When gaseous ZrCl4(py) (name: tetrachloro(pyridine)zirconium) is calculated with G0W0@ωB97X-D3(BJ)//ωB97X-D3(BJ) (remark: not checked against measurements), the binding energy of occupied level 25 (counted from the highest, with levels of like energy grouped) is 30.3 eV and the binding energy of occupied level 26 (counted from the highest, with levels of like energy grouped) is 38.3 eV.